DFT results

Calculations on the (10$\bar{1}$1) face of hexagonal GaHf$_{2}$N (P6$_{3}$/mmc) with r2SCAN meta-GGA yield a workfunction of 3.89 eV.
Calculations on the (0 1 0) face of orthorhombic Ga$_{5}$MnV (Cmmm) with r2SCAN meta-GGA yield a workfunction of 4.57 eV.